rhombohedral InGa3AlP5 (R3m), (11-20)-oriented surface, 5.9 Å thick layer by r2SCAN meta-GGA -> mean distance to the nearest neighbour 2.354 Å, distance between the film's outermost nuclei 4.667 Å, shortest distance between two atoms 2.309 Å
PtSSe, substitutional N impurity at the S site (N_S) in a sheet, 1/12 substitution by GGA-PBEsol (remark: doubtful) -> work function 5.6 eV
MnB2 (P6/mmm), (11-20) surface, 6.0 Å film by GGA-PBE (remark: not the ground state) -> work function 5.6 eV [experiment: MnB2 (P6/mmm): work function 4.14 eV (probably effective work function, thermionic emission)]
triclinic Ga4Al2As3P3 (P1) by HSE06@PBE -> calculated band gap 2.0 eV
orthorhombic BaAg2TiSe4 (I222), (0 1 0)-oriented surface, 7.5 Å thick layer by MACE-MPA-0 (machine-learned potential) -> surface energy 0.1 J/m²
rhombohedral AgCuAl2 (R3m) by GGA-PBE -> calculated band gap 0.0 eV
alpha-PbF2, (0 1 0)-oriented surface, 7.7 Å thick layer by DFT-LDA (remark: doubtful: it includes the strain energy of another functional's geometry) -> surface energy 0.4 J/m²
1T-HfS2, substitutional N impurity at the S site (N_S), 1/18 substitution by r²SCAN+rVV10 -> substitution energy 1.8 eV